r²SCAN run on Ag2PdF6 in P42/mnm finished: mean Bader basin volume (Ag) = 18.9 Å³, mean Bader basin volume (Pd) = 11.1 Å³, mean Bader basin volume (F) = 14.3 Å³
r2SCAN shifted to the HSE06 gap + SOC run on Cs2KTaPo4 in No. 121 finished: refractive index at 589 nm (across c) = 2.86, refractive index at 589 nm (along c) = 2.94
r2SCAN+rVV10 run on rubidium silver niobium bromide RbAgNbBr6 in No. 163 finished: net magnetic moment = 0.1 μB/atom
r²SCAN run on iridium zinc silicide IrZn2Si in No. 194 finished: electrons per atom (filled shells, Ir 5d) = 8.4, band centre from the Fermi level (filled shells, Ir 5d) = -3.70 eV, electrons per atom (filled shells, Zn 3d) = 10, band centre from the Fermi level (filled shells, Zn 3d) = -7.58 eV, electrons per atom (filled shells, Si 3p) = 3.2, band centre from the Fermi level (filled shells, Si 3p) = -4.47 eV